First-principles data

crystal & space group & system & functional & remark & formation energy [eV] \\
\hline
Rb2KTlI4 & P2/m, no. 10 & neutral I vacancy (next to 1 K, 3 Rb and 2 Tl), 32-atom cell, from the pure elements & SOGGA & doubtful: it includes the strain energy of another functional's geometry & 3.32 \\
orthorhombic Mo$_2$Se$_8$VW & Pmm2, orthorhombic & neutral native W interstitial, vs. pure elements, 24 atoms/cell & rVV10 & - & 4.36 \\
orthorhombic NbRhSi & Pnma, orthorhombic & neutral missing Rh atom, vs. pure elements, 24 atoms/cell & PET-OMAD-S (machine-learned potential) & - & 2.93 \\
tetragonal CuGa$_3$La$_2$Pd$_4$ & P$\bar{4}$m2, tetragonal & neutral missing Pd atom (site 3 of 3), vs. pure elements, 30 atoms/cell & DFT-PBEsol & - & 1.42 \\
tetragonal NbPt$_6$Sn & P4/mmm, tetragonal & neutral H interstitial, vs. pure elements, 32 atoms/cell & DFT-PBEsol & - & 0.79 \\
tetragonal B$_2$BaCo$_2$ & I4/mmm, tetragonal & neutral missing B atom, vs. pure elements, 25 atoms/cell & DFT (r2SCAN) & - & 2.55 \\
monoclinic Pb$_6$S$_5$Te & C2/m, monoclinic & neutral missing Pb atom (site 1 of 2), vs. pure elements, 36 atoms/cell & DFT (LDA) & - & 2.12 \\
orthorhombic Ag$_{12}$AuSn$_3$ & Amm2, orthorhombic & neutral Sn-on-Ag antisite (site 6 of 7), vs. pure elements, 32 atoms/cell & DFT (LDA) & doubtful: it includes the strain energy of another functional's geometry & -0.27 \\
Ti4Nb4Zn & I4/mmm & neutral Nb-on-Ti antisite, 27-atom cell, from the pure elements & DFT (r2SCAN) & - & -0.06 \\
orthorhombic Co$_5$Ga$_6$Mn & Immm, orthorhombic & neutral Mn-on-Co antisite (site 2 of 3), vs. pure elements, 24 atoms/cell & PET-OMat-S (machine-learned potential) & - & 0.55 \\
rhombohedral AuBa$_2$ClO$_2$ & R$\bar{3}$m, rhombohedral & neutral missing O atom, vs. pure elements, 42 atoms/cell & mBEEF & doubtful: it includes the strain energy of another functional's geometry & 3.89 \\
ZnGa2O4 & Imma & neutral Ga vacancy (4-fold site), 28-atom cell, from the pure elements & hybrid DFT (HSE06) & doubtful: it includes the strain energy of another functional's geometry & 9.81 \\
tetragonal C$_3$Si$_5$ & I$\bar{4}$2m, tetragonal & neutral native Si interstitial, C-rich environment, 32 atoms per supercell & DFT (r2SCAN) & - & 5.48 \\
monoclinic IrK$_3$LiO$_4$ & C2/c, monoclinic & neutral missing Li atom, vs. pure elements, 36 atoms/cell & hybrid DFT (HSE06) & doubtful: it includes the strain energy of another functional's geometry & 3.76 \\
cubic Mo$_2$NbV & Fm$\bar{3}$m, cubic & neutral vanadium-on-Nb antisite, vs. pure elements, 32 atoms/cell & MACE-MPA-0 (machine-learned potential) & - & 0.07 \\
MgHgZn3Te5 & Cm & neutral Mg-on-Zn antisite (site 2 of 3), 30-atom cell, from the pure elements & AM05 & doubtful: it includes the strain energy of another functional's geometry & -0.83 \\
hexagonal Ga$_2$LaRh$_3$ & P6/mmm, hexagonal & neutral missing Ga atom, vs. pure elements, 36 atoms/cell & DFT-PBEsol & - & 2.88 \\
monoclinic Ir$_3$Y & C2/m, monoclinic & neutral H interstitial, Y-rich environment, 36 atoms per supercell & DFT-PBEsol & - & 0.18 \\
tetragonal Ge$_4$InPt$_3$Sr$_2$ & P$\bar{4}$m2, tetragonal & neutral Pt-on-Ge antisite (site 2 of 3), vs. pure elements, 30 atoms/cell & DFT (r2SCAN) & - & 0.56 \\
CrTiVSe4 & P1 & neutral V-on-Ti antisite, 35-atom cell, from the pure elements & DFT-PBEsol & doubtful: it relaxed to a cell whose proportions differ from the given one's by over 8% & 1.06 \\
cubic Co$_7$Mn & Fm$\bar{3}$m, cubic & neutral missing Co atom (next to 12 Co), Co-rich environment, 32 atoms per supercell & DFT (r2SCAN) & doubtful & 2.32 \\
rhombohedral Fe$_8$NiY$_3$ & R$\bar{3}$m, rhombohedral & neutral missing Fe atom (6-fold site), vs. pure elements, 36 atoms/cell & r2SCAN+rVV10 & doubtful: it includes the strain energy of another functional's geometry & 1.74 \\
orthorhombic InN$_4$Sc$_2$Y & Pmmm, orthorhombic & neutral missing Sc atom, vs. pure elements, 32 atoms/cell & DFT (r2SCAN) & - & 9.24 \\
MgRh2NiN & P4/mmm, no. 123 & neutral N vacancy, 30-atom cell, from the pure elements & r2SCAN+rVV10 & - & -0.02 \\
Fe5Sn & P-3m1 & neutral Sn-on-Fe antisite (next to 8 Fe and 3 Sn), 36-atom cell, Sn-rich & MACE-MPA-0 (machine-learned potential) & - & 1.47 \\
tetragonal CaGa$_2$N$_4$Si & I$\bar{4}$2m, tetragonal & neutral missing Si atom, vs. pure elements, 32 atoms/cell & hybrid DFT (HSE06) & - & 11.36 \\
Nb3Pd & Pm-3n & neutral H interstitial, 32-atom cell, Nb-rich & PET-OMAD-S (machine-learned potential) & - & -0.14 \\
orthorhombic GaMgS$_4$Y & Imma, orthorhombic & neutral Mg-on-Ga antisite, vs. pure elements, 28 atoms/cell & DFT (r2SCAN) & - & -0.29 \\
tetragonal CsF$_6$Ni$_2$ & I4$_1$/amd, tetragonal & neutral missing F atom, vs. pure elements, 36 atoms/cell & hybrid DFT (HSE06) & doubtful: it includes the strain energy of another functional's geometry & 1.41 \\
TiNbWN3 & P-6, no. 174 & neutral Ti vacancy, 36-atom cell, from the pure elements & DFT (r2SCAN) & - & 4.97 \\
trigonal Ni$_4$Si$_2$Zr$_3$ & P31m, trigonal & neutral Ni-on-Zr antisite, vs. pure elements, 27 atoms/cell & DFT-PBEsol & - & 2.01 \\
monoclinic Al$_6$AsNP$_4$ & Pm, monoclinic & neutral missing P atom (site 1 of 4), vs. pure elements, 24 atoms/cell & DFT (r2SCAN) & - & 3.57 \\